Calculated properties

## Na2Pb3PuS6 (C2/m)
r2SCAN+rVV10 results
electron mass (at 14° from [101]): 6.4 m_e
electron mass (along b): 16 m_e
electron mass (at 14° from [10−1]): 30 m_e

## HgMgSe2 (R3m, No. 160)
r2SCAN+rVV10 results
electron mass (in the ab plane): 0.076 m_e
electron mass (along c): 0.13 m_e

## NaK2RbBr4 (Cmcm, No. 63)
r2SCAN+rVV10 results
electron mass (along a): 0.39 m_e
electron mass (along b): 0.40 m_e
electron mass (along c): 0.40 m_e

## C12H8ClNO2S2 (P-1, No. 2)
r2SCAN+rVV10 results
electron mass (at 10° from [110]): 3.7 m_e
electron mass (at 17° from [1−10]): 14 m_e